{"compound": "Al₃TlP₄", "space_group": "P3m1", "method": "WC", "calculated E_gap [eV]": 0.8}